Simulation summary

formula  symmetry  theory  result
LiH2SeI  Pmma, #51  r²SCAN + SOC  energy separation of the spin-split valence bands 0.00 meV; valence-band spin-splitting strength α_v 0.00 eV Å; conduction-electron spin splitting 0.00 meV; spin-splitting coefficient α for conduction electrons 0.00 eV Å
RbLaNb2O7  Imma  r²SCAN + SOC  energy separation of the spin-split valence bands 0.00 meV; valence-band spin-splitting strength α_v 0.00 eV Å; conduction-electron spin splitting 0.00 meV; spin-splitting coefficient α for conduction electrons 0.00 eV Å
Cs2Ge4O7  P-3m1, #164  r²SCAN + SOC  energy separation of the spin-split valence bands 0.00 meV; valence-band spin-splitting strength α_v 0.00 eV Å; conduction-electron spin splitting 0.00 meV; spin-splitting coefficient α for conduction electrons 0.00 eV Å
CsRbAsH  Cm  r²SCAN + SOC  energy separation of the spin-split valence bands 0.00 meV; valence-band spin-splitting strength α_v 0.11 eV Å; conduction-electron spin splitting 0.00 meV; spin-splitting coefficient α for conduction electrons 0.08 eV Å
C14H14B2N2O12Pt  P-1  r²SCAN + SOC  energy separation of the spin-split valence bands 0.00 meV; valence-band spin-splitting strength α_v 0.00 eV Å; conduction-electron spin splitting 0.00 meV; spin-splitting coefficient α for conduction electrons 0.00 eV Å
CsAuO2  Cmcm  r²SCAN + SOC  energy separation of the spin-split valence bands 0.00 meV; valence-band spin-splitting strength α_v 0.00 eV Å; conduction-electron spin splitting 0.00 meV; spin-splitting coefficient α for conduction electrons 0.00 eV Å
C14H28N2O12Zn  P-1, #2  r²SCAN + SOC  energy separation of the spin-split valence bands 0.00 meV; valence-band spin-splitting strength α_v 0.00 eV Å; conduction-electron spin splitting 0.00 meV; spin-splitting coefficient α for conduction electrons 0.00 eV Å
PaCl5  C2/c  r²SCAN + SOC  energy separation of the spin-split valence bands 0.00 meV; valence-band spin-splitting strength α_v 0.00 eV Å; conduction-electron spin splitting 0.00 meV; spin-splitting coefficient α for conduction electrons 0.00 eV Å
YHI2  R3m, #160  r²SCAN + SOC  energy separation of the spin-split valence bands 0.00 meV; conduction-electron spin splitting 20 meV
Cs2Ce2SnS6 (cesium cerium tin sulfide)  C2/m, #12  r²SCAN + SOC  energy separation of the spin-split valence bands 0.00 meV; valence-band spin-splitting strength α_v 0.00 eV Å; conduction-electron spin splitting 0.00 meV; spin-splitting coefficient α for conduction electrons 0.00 eV Å
Sr5SiSb2  Pnma, #62  r²SCAN + SOC  energy separation of the spin-split valence bands 0.00 meV; valence-band spin-splitting strength α_v 0.00 eV Å; conduction-electron spin splitting 0.00 meV; spin-splitting coefficient α for conduction electrons 0.00 eV Å
NbSbO4  P-1, #2  r²SCAN + SOC  energy separation of the spin-split valence bands 0.00 meV; valence-band spin-splitting strength α_v 0.00 eV Å; conduction-electron spin splitting 0.00 meV; spin-splitting coefficient α for conduction electrons 0.00 eV Å
C28H28Br2Cd2N4O10  P-1, #2  r²SCAN + SOC  energy separation of the spin-split valence bands 0.00 meV; valence-band spin-splitting strength α_v 0.00 eV Å; conduction-electron spin splitting 0.00 meV; spin-splitting coefficient α for conduction electrons 0.00 eV Å
K2PtICl3  Amm2, #38  r²SCAN + SOC  energy separation of the spin-split valence bands 14 meV; valence-band spin-splitting strength α_v 0.14 eV Å; conduction-electron spin splitting 0.00 meV
Nb3SeIBr3Cl3  P3m1, #156  r²SCAN + SOC  energy separation of the spin-split valence bands 13 meV; valence-band spin-splitting strength α_v 0.06 eV Å; conduction-electron spin splitting 0.00 meV
Na2Ca3I8 (sodium calcium iodide)  C2/m, #12  r²SCAN + SOC  energy separation of the spin-split valence bands 0.00 meV; valence-band spin-splitting strength α_v 0.00 eV Å; conduction-electron spin splitting 0.00 meV; spin-splitting coefficient α for conduction electrons 0.00 eV Å
BaBiO(BO3)  C2/m, #12  r²SCAN + SOC  energy separation of the spin-split valence bands 0.00 meV; valence-band spin-splitting strength α_v 0.00 eV Å; conduction-electron spin splitting 0.00 meV; spin-splitting coefficient α for conduction electrons 0.00 eV Å
C11H12O5  P-1, #2  r²SCAN + SOC  energy separation of the spin-split valence bands 0.00 meV; valence-band spin-splitting strength α_v 0.00 eV Å; conduction-electron spin splitting 0.00 meV; spin-splitting coefficient α for conduction electrons 0.00 eV Å
BaAu2SnSe4 (barium gold tin selenide)  C2221, #20  r²SCAN + SOC  energy separation of the spin-split valence bands 0.00 meV; valence-band spin-splitting strength α_v 0.12 eV Å; conduction-electron spin splitting 0.00 meV; spin-splitting coefficient α for conduction electrons 0.13 eV Å
Ca2PaNpO8  P2/m  r²SCAN + SOC  energy separation of the spin-split valence bands 0.00 meV; valence-band spin-splitting strength α_v 0.00 eV Å; conduction-electron spin splitting 0.00 meV; spin-splitting coefficient α for conduction electrons 0.00 eV Å
C14H13ClO4  P-1  r²SCAN + SOC  energy separation of the spin-split valence bands 0.00 meV; valence-band spin-splitting strength α_v 0.00 eV Å; conduction-electron spin splitting 0.00 meV; spin-splitting coefficient α for conduction electrons 0.00 eV Å
CdSbAt  P21/m  r²SCAN + SOC  energy separation of the spin-split valence bands 0.00 meV; valence-band spin-splitting strength α_v 0.00 eV Å; conduction-electron spin splitting 0.00 meV; spin-splitting coefficient α for conduction electrons 0.00 eV Å
C6H17AsN2O5  P-1, #2  r²SCAN + SOC  energy separation of the spin-split valence bands 0.00 meV; valence-band spin-splitting strength α_v 0.00 eV Å; conduction-electron spin splitting 0.00 meV; spin-splitting coefficient α for conduction electrons 0.00 eV Å
NaMgSbS3  P21/m, #11  r²SCAN + SOC  energy separation of the spin-split valence bands 0.00 meV; valence-band spin-splitting strength α_v 0.00 eV Å; conduction-electron spin splitting 0.00 meV; spin-splitting coefficient α for conduction electrons 0.00 eV Å
LaAu3Sc4O12  Im-3  r²SCAN + SOC  energy separation of the spin-split valence bands 0.00 meV; valence-band spin-splitting strength α_v 0.00 eV Å; split-off gap in the conduction band 0.015 eV; conduction-electron spin splitting 0.00 meV; spin-splitting coefficient α for conduction electrons 0.00 eV Å
Tl2BeSnTe4 (thallium beryllium tin telluride)  I-42m, #121  r²SCAN + SOC  energy separation of the spin-split valence bands 0.00 meV; conduction-electron spin splitting 230 meV
C3H5NO  P21/c, #14  r²SCAN + SOC  energy separation of the spin-split valence bands 0.00 meV; valence-band spin-splitting strength α_v 0.00 eV Å; conduction-electron spin splitting 0.00 meV; spin-splitting coefficient α for conduction electrons 0.00 eV Å
ordered Cs0.5Na2.5Sb  Immm, #71  r²SCAN + SOC  energy separation of the spin-split valence bands 0.00 meV; valence-band spin-splitting strength α_v 0.00 eV Å; conduction-electron spin splitting 0.00 meV; spin-splitting coefficient α for conduction electrons 0.00 eV Å
NaAgPtF6  P-31c  r²SCAN + SOC  energy separation of the spin-split valence bands 0.00 meV; valence-band spin-splitting strength α_v 0.00 eV Å; conduction-electron spin splitting 0.00 meV; spin-splitting coefficient α for conduction electrons 0.00 eV Å
C12H20S6  I41/a, #88  r²SCAN + SOC  energy separation of the spin-split valence bands 0.00 meV; valence-band spin-splitting strength α_v 0.00 eV Å; conduction-electron spin splitting 0.00 meV; spin-splitting coefficient α for conduction electrons 0.00 eV Å
RuBi4I2  I4/m  r²SCAN + SOC  energy separation of the spin-split valence bands 0.00 meV; valence-band spin-splitting strength α_v 0.00 eV Å; conduction-electron spin splitting 0.00 meV; spin-splitting coefficient α for conduction electrons 0.00 eV Å
Rb2AgCaCl5  Cmc21  r²SCAN + SOC  energy separation of the spin-split valence bands 77 meV; valence-band spin-splitting strength α_v 0.49 eV Å; conduction-electron spin splitting 0.00 meV